monoclinic Eu2Mg3H10 in C2/m by r²SCAN => bulk modulus B0 46 GPa
tetragonal La2CoPt3Si4 in P-4m2 by r²SCAN => bulk modulus B0 143 GPa
tetragonal La5Pd2In19 in P4/mmm by r²SCAN => bulk modulus B0 60 GPa
monoclinic NaGeTaO5 in C2/c by r²SCAN => bulk modulus B0 91 GPa
tetragonal La3WN5 in I4/mcm by r²SCAN => bulk modulus B0 128 GPa
orthorhombic Ba5In2P6 in Pbam by r2SCAN+rVV10 => bulk modulus B0 45 GPa
Ca3Ga4Al7 in C2/m by r²SCAN => bulk modulus B0 64 GPa
hexagonal MnRuIr6 in P-6m2 by r²SCAN => bulk modulus B0 327 GPa